Simulation summary

r²SCAN+rVV10//rev-vdW-DF2 predicts that CH3C(C)C(CH)CH3 adsorbed on Ru(10-11) (remark: the same calculation in rev-vdW-DF2 missed its lab check) has a formation energy (against CH4(g) and H2(g)) of 3.87 eV.

HSE06 (relaxed in HSE06) predicts that F_O in a-InGaZnO4 (in place of an O atom that was bonded to Ga at 1.85 and 1.86 Å and Zn at 2.11 Å, Fermi level at the bottom of the conduction band, with 1/2 F2 and 1/2 O2 as references) (remark: a learned potential made the glass; not checked against measurements; one site in one model) has a formation energy (charge +1) of -1.00 eV.

RPBE//rev-vdW-DF2 gives SiI2CH3/Mo(110) (remark: the same calculation in rev-vdW-DF2 missed its lab check) a formation energy (against CH4(g), SiH4(g), HI(g) and H2(g)) of -1.23 eV.

optB88-vdW//rev-vdW-DF2 gives SiCl2I adsorbed on Ni/Si-terminated NiSi(111) (remark: the same calculation in rev-vdW-DF2 missed its lab check) a formation energy (against HCl(g), SiH4(g), HI(g) and H2(g)) of -3.72 eV.